DFT results

Calculations on bismuth on the niobium site (site 1 of 3) in hexagonal Nb₆CN₅ [P-6m2, #187] (1 in 24) with r2SCAN yield a density of electronic states g(E) within roughly 0.4 eV on either side of the Fermi level of 0.276 states/eV per atom.